Computed values

## NiB (Cmcm), +6.75% shear strain between [100] and [010]
DFT-PBEsol results
average DOS within approximately ±0.2 eV of the Fermi level: 0.294 states/eV per atom
average vF: 4.557 10⁵ m/s
ΔE vs. the undeformed cell: 15.62 meV atom⁻¹
tangential stress: 9.468 GPa

## Cu5In intermetallic (C2/m, monoclinic), biaxial ε∥ = -3%, (001) plane
DFT (LDA) results
remark: doubtful: it relaxed to a cell whose proportions differ from the given one's by over 8%
average DOS within approximately ±0.2 eV of the Fermi level: 0.270 states/eV per atom
ΔE vs. the undeformed cell: 22.30 meV atom⁻¹
mean in-plane stress σ∥ (positive = tensile): -8.950 GPa

## LuCu4In (F-43m), +2.4% biaxial strain in the (001) plane
hybrid DFT (HSE06) results
average DOS within approximately ±0.2 eV of the Fermi level: 0.095 states/eV per atom
ΔE vs. the undeformed cell: 9.176 meV atom⁻¹
mean in-plane stress σ∥ (positive = tensile): 3.888 GPa

## scandium zinc aluminum silicide (Sc3ZnAl3Si2) (P-62m, hexagonal)
DFT-PBEsol results
average DOS within approximately ±0.2 eV of the Fermi level: 0.532 states/eV per atom
Voigt–Reuss–Hill shear modulus: 63.85 GPa
Young's modulus (Voigt–Reuss–Hill average): 158.0 GPa
second-order elastic constant C11: 176.6 GPa
second-order elastic constant C12: 64.65 GPa
second-order elastic constant C13: 63.52 GPa